{"formula": "Pd diffusion along the Σ11 [1-10] symmetric tilt boundary with a (113) boundary plane in fcc Cu", "xc": "DFT-PBEsol", "remark": "the same calculation in r2SCAN missed its lab check", "segregation energy from its most stable site in bulk Cu (negative if bound) [eV]": -0.12}
{"formula": "nitrogen interfacial diffusion at the coincidence-lattice interface of Cu(111) against Ta-terminated WC-type TaN(0001)", "case": "4:3 lattice match, 30° rotation, strains of -0.6% and -0.6% in TaN", "xc": "RPBE", "remark": "the same calculation in r2SCAN missed its lab check; an idealized interface", "segregation energy from its most stable site in bulk Cu (negative if bound) [eV]": -2.75}